[r2SCAN meta-GGA] an O vacancy near the interface of amorphous Al2O3 on amorphous SiO2, 3.7 Å into the amorphous Al2O3 from interface 1, at a site bonded to 3 Al (remark: one site in one model; includes a wider rearrangement of the stack; not converged with the cell's size; a lower structure may be missing; the same calculation in HSE06 missed its lab check): +2/0 trap level above the valence band edge of amorphous Al2O3 = 2.60 eV